With r²SCAN+D3(BJ), we obtain for As substituting for Te (site 5 of 5) in Bi2Sb4Te9 in P-3m1 (11.1% As) a lattice parameter along the a axis of 4.253 Å, a lattice parameter c of 30.55 Å, a mean distance between the dopant and its 6 nearest neighbours of 2.930 Å and a change in cell volume per atom of -4.611 %.